Formula & Space group & System & Theory & Remark & Result \\
\hline
reaction Al(iPr-amd)(CH3)2* → Al(iPr-amd)(CH3)* + CH3* on Al-terminated θ-CuAl2(001) & - & iPr-amd: N,N'-diisopropylacetamidinate & r2SCAN+rVV10//rev-vdW-DF2 & this method puts whole depositions too far uphill & reaction energy (each species adsorbed separately) -0.38 eV \\
acetone adsorbed on bare Cu2O(111) & - & non-dissociative adsorption, θ = 0.81 nm⁻² & HSE06-D3//r2SCAN+rVV10 & - & adsorption energy (negative if bound) -1.33 eV \\
AlN(10-10), with one NH2 on each top Al and one H on each top N, after replacing 6.5 NH2 per nm² by F & - & reaction NH2(surface) + HF(g) → F(surface) + NH3(g), A = 0.93 nm² per surface cell & rev-vdW-DF2//r2SCAN+rVV10 & not checked against measurements & mean reaction energy (from zero up to this coverage) -1.17 eV; mean reaction energy (from 4.3 per nm² up to this coverage) -0.93 eV \\
an antiparallel bilayer of ZrS2 on H-MoTe2 in AbA CbA stacking & - & sites lettered from the bottom, anions in capitals, strained to a common lattice & optB86b-vdW & not checked against measurements; rough, as the gap is nearly or fully closed & valence band maximum relative to the vacuum above -5.589 eV; conduction band minimum relative to the vacuum above -5.577 eV \\
hexafluorobutadiene adsorbed on β-Si3N4(0001) with 6.0 F and 6.0 NH per nm² & - & non-dissociative adsorption, θ = 0.67 nm⁻² & RPBE-D3//r2SCAN+rVV10 & not checked against measurements & adsorption energy (negative if bound) -0.35 eV \\
amorphous In-Ga-Zn-O (In:Ga:Zn = 4:2:3) & - & O atom (bonded to 1 In and 2 Zn at 1.89 to 2.02 Å), quenched structure 1, no defects & r2SCAN with semicore states & such values missed their lab check; a learned potential made the glass & quadrupole coupling C_Q of ¹⁷O 4.73 MHz \\
AlH$_3$ adsorbed on NiAl(110) exposing both Al and Ni atoms & - & - & detailed balance with unit sticking on rev-vdW-DF2 & this method missed its lab check on binding energies & log10 of the desorption rate constant in s⁻¹ (200 °C) -5.3; log10 of the desorption rate constant in s⁻¹ (300 °C) -1.5; log10 of the desorption rate constant in s⁻¹ (400 °C) 1.1 \\
CoCp2 adsorbed on amorphous HfO2 with 6.7 OH per nm² & - & non-dissociative adsorption, θ = 0.84 nm⁻² & r2SCAN+rVV10 & not checked against measurements; one small patch, and a learned potential made the glass & adsorption energy (negative if bound) -1.03 eV \\
t-ZrO$_2$ (101) slab in vacuum (P42/nmc, 6 cation layers) & - & orientation given for a 3.6 × 3.6 × 5.2 Å bulk cell, uncapped, aluminum doping in the outermost cation plane, 2 Al in place of Zr with 1 oxygen vacancy per 45 Å² cell & r2SCAN+rVV10 & not checked against measurements; the k-mesh can miss a band edge & ionisation energy (face near the dopants) 7.20 eV; ionisation energy (far face) 7.12 eV; electron affinity (face near the dopants) 2.96 eV; electron affinity (far face) 2.88 eV; calculated band gap (counting any surface states) 4.2 eV \\
gas-phase dissociation c-C4H7F → C4H7 (SMILES [CH]1CCC1) + F & - & parent molecule: fluorocyclobutane & B2GP-PLYP-D3(BJ)//ωB97X-D3(BJ) & not checked against measurements & bond dissociation energy at 0 K 4.89 eV \\
the product complex of the gas-phase reaction Hf(N(CH3)2)3Cp + Si(NH2)4 → Hf(NHSi(NH2)3)(N(CH3)2)2Cp + HN(CH3)2 & - & singlet; second reactant: a molecular model of an amino group; surface modeled: silicon nitride & ωB97X-D3(BJ) & - & entropy at 298 K and 1 bar relative to the separated reactants -212.4 J/(mol K); total Hirshfeld charge on the first reactant's atoms 0.13 e \\
zinc-blende Si$_{0.5}$Ge$_{0.5}$ & F-43m, no. 216 & $\mathrm{H_{i}}$–$\mathrm{V_{Si}}$ complex, an ordered alloy, charge -1, spin 1, about C3v symmetry, nucleus: Si with 4 Ge at 2.40 Å, 2.4 Å from the atom with the most spin, mean of 3 alike & HSE & - & net spin on the atom (in its Voronoi cell) 0.026 electrons; net p spin on the atom (in its PAW sphere) 0.004 electrons; net d spin on the atom (in its PAW sphere) 0.002 electrons \\
dissociation of adsorbed CCHCHCHC(C)CHC into adsorbed CCHC(C)CHCHCC and H on O-precovered Ru(0001) (3.9 O atoms per nm²) & - & lateral cell area: 1.02 nm² & optB88-vdW//rev-vdW-DF2 & the same calculation in rev-vdW-DF2 missed its lab check on clean surfaces' barriers & activation barrier from the adsorbed reactant 1.77 eV; energy of the transition state less that on the clean surface, both relative to the gas 1.28 eV \\
amorphous In-Ga-Zn oxide (In:Ga:Zn = 1:1:2) & - & O atom (bonded to 2 In and 1 Ga; 3.30 Å from the defect) at an O vacancy holding one H (charge +1; as H on metal; the missing O was bonded to 1 In and 3 Zn; nearest metals Zn at 1.8 Å, In at 2.1 Å, Zn at 2.3 Å, Zn at 2.5 Å and Zn at 3.6 Å) & LAK on r2SCAN geometries & such values missed their lab check; a learned potential made the glass & quadrupole coupling C_Q of ¹⁷O 5.73 MHz \\
Al$_2$O$_3$ (amorphous, bare surface) & - & reaction MoCl5 → MoCl4* + Cl*, slab cell with a surface area of 1.11 nm² & HSE06-D3(BJ)//r2SCAN+rVV10 & not checked against measurements; one patch of a glass that a learned potential made & reaction energy (from the separated reactants to the adsorbed products) -3.33 eV \\
gaseous W(CF3)Cl5 & - & name: pentachloro(trifluoromethyl)tungsten & binary-encounter-Bethe (BEB) theory on Hartree-Fock orbitals with an ωB97M-V threshold & not checked against measurements; Hartree-Fock's electronic state may differ from DFT's & total electron-impact ionization cross section at 100 eV 21.4 Å²; total electron-impact ionization cross section at 200 eV 17.7 Å²; total electron-impact ionization cross section at 500 eV 10.7 Å²; total electron-impact ionization cross section at 1000 eV 6.60 Å² \\